Crystal	Case	Functional	Remark	Result
the gas-phase protolysis CoCl2 + HCOOH → Co(HCOO)Cl + HCl	-	r²SCAN-D4//ωB97X-D3(BJ)	the same calculation in ωB97M-V missed its lab check on transition metals' reaction enthalpies	ΔH of reaction at 298 K 8.8 kJ mol⁻¹
homogeneous gas-phase protolytic reaction between MoCl2F4 and HCl producing MoCl3F3 and HF	-	PW6B95-D3(BJ)//ωB97X-D3(BJ)	the same calculation in ωB97M-V missed its lab check on transition metals' reaction enthalpies	ΔH of reaction at 298 K 14.9 kJ mol⁻¹
vapor-phase ligand metathesis of InCl3 with SiH2I2 giving InCl2I and SiH2ClI	-	r²SCAN-D4//ωB97X-D3(BJ)	not checked against measurements	ΔH of reaction at 298 K -44.3 kJ mol⁻¹
the gas-phase abstraction Ru(CH2CHCHCH2)(PhEt) + Br → Ru(cyclo[C(CHCH3)CHCHCHCHCH])(CH2CHCHCH2) + HBr	PhEt: ethylbenzene	r²SCAN-D4//ωB97X-D3(BJ)	the same calculation in ωB97M-V missed its lab check on transition metals' reaction enthalpies	ΔH of reaction at 298 K -15.6 kJ mol⁻¹
silylation channel of the gas-phase RuOF4 + Si2Cl6 reaction leading to RuO(SiCl3)F3 + SiCl3F	-	r²SCAN-D4//ωB97X-D3(BJ)	not checked against measurements; a species has a lower, rearranged form	ΔH of reaction at 298 K -208.2 kJ mol⁻¹
abstraction Ti(CH3)Cl3(g) + OH(g) → Ti(CH2)Cl3(g) + H2O(g)	-	CCSD(T)//ωB97X-D3(BJ)	the same calculation in ωB97M-V missed its lab check on transition metals' reaction enthalpies	ΔH of reaction at 298 K -79.5 kJ mol⁻¹
vapor-phase ligand metathesis of TiH2Br2 with BH3 giving TiH3Br and BH2Br	-	ωB97M-V//ωB97X-D3(BJ)	not checked against measurements	ΔH of reaction at 298 K 112.3 kJ mol⁻¹; reaction Gibbs energy Δ_rG at 100 °C and 1 bar 108.1 kJ mol⁻¹; reaction Gibbs energy Δ_rG at 200 °C and 1 bar 106.7 kJ mol⁻¹; reaction Gibbs energy Δ_rG at 300 °C and 1 bar 105.2 kJ mol⁻¹; reaction Gibbs energy Δ_rG at 400 °C and 1 bar 103.6 kJ mol⁻¹
gas-phase ligand exchange via proton transfer HfF4 + HN(CH3)2 → Hf(N(CH3)2)F3 + HF	-	CCSD(T)//ωB97X-D3(BJ)	the same calculation in ωB97M-V missed its lab check on transition metals' reaction enthalpies	ΔH of reaction at 298 K 95.8 kJ mol⁻¹
the gas-phase insertion SiCl(CH3)3 + SiHCl → CH3SiHClSiCl(CH3)CH3	-	r²SCAN-D4//ωB97X-D3(BJ)	-	ΔH of reaction at 298 K -202.7 kJ mol⁻¹